Computed values

At the DFT (PBEsol) level, Cs2CaS2O8 (R-3m, rhombohedral) (remark: doubtful) shows a reciprocal of the direction-averaged inverse hole effective mass of 9.115 mₑ.
According to HSE06 hybrid DFT, La2In2TeSe3 (Pm, monoclinic) (remark: doubtful: the gap is so narrow that the bands may be inverted) has a reciprocal of the direction-averaged inverse hole effective mass of 0.220 mₑ.
According to r2SCAN meta-GGA, YZrTaO6 (P42nm, tetragonal) has a reciprocal of the direction-averaged inverse hole effective mass of 2.294 mₑ.
At the WC level, ordered Ga0.2Al0.8N (I4/m, tetragonal) shows a reciprocal of the direction-averaged inverse hole effective mass of 0.655 mₑ.
At the r²SCAN+SOC level, NaKAuAs (Ama2, orthorhombic) shows a reciprocal of the direction-averaged inverse hole effective mass of 0.716 mₑ.
According to r2SCAN meta-GGA, Fe3TiSi2 (P-3m1, trigonal) has a reciprocal of the direction-averaged inverse hole effective mass of 0.506 mₑ, a G_VRH of 169.8 GPa, a Young's modulus (Voigt–Reuss–Hill average) of 417.4 GPa, an ω_max(Γ) of the simulation cell of 368.3 1/cm, a mixing energy relative to FeSi and FeTi in the Pm-3m structure of -191.3 meV atom⁻¹ and a Poisson's ratio from the Hill-averaged bulk and shear moduli of 0.229.
According to OFR2, PbZn3Te2Se2 (Cmm2) has a reciprocal of the direction-averaged inverse hole effective mass of 0.672 mₑ.
According to r2SCAN meta-GGA, NaTaAs2 (I-42d, tetragonal) has a reciprocal of the direction-averaged inverse hole effective mass of 0.639 mₑ.